Task: estimate the PET-OMAD-S (machine-learned potential) result for Ca₂AuAg (Fm-3m).
Answer: formation energy -0.53 eV per atom

Task: estimate the CHGNet 0.3.0 (machine-learned potential) result for InGaAl2N4 (I-4) (+3% biaxial strain in the (001) plane, other dimensions held).
Answer: energy relative to the unstrained cell 23.17 meV/atom and mean in-plane stress, positive in tension 9.702 GPa